First-principles data

Q: What does MS2 give for GaBAsSb in P3m1?
A: The DOS near E_F (about ±0.2 eV) is 0.407 states/eV per atom and the ⟨v_F⟩ is 8.452 10⁵ m/s.

Q: What does PBEsol give for Pb3GeSe4 in P4/mmm?
A: The V/N is 26.8 Å3/atom.